Calculations on a cluster of 3 tantalum atoms on a silanized, (101)-oriented α-cristobalite SiO2 substrate with 2.4 trimethylsilyloxy and 2.4 OH groups per square nanometre (lowest-energy flat-lying configuration) with r2SCAN+rVV10 (remark: may include a change of the surface itself; an atom lies within the surface; the flat form may be barely stable, or a saddle; the flat form isn't level) yield a shortest Ta-Ta distance within the cluster of 2.44 Å, a shortest distance to a surface H atom of 2.07 Å, a net Bader charge on the cluster of 1.23 e, a net Hirshfeld spin moment on the cluster of 0.8 μB and an adhesion energy against the free cluster frozen in this shape (positive if bound) of 2.25 eV.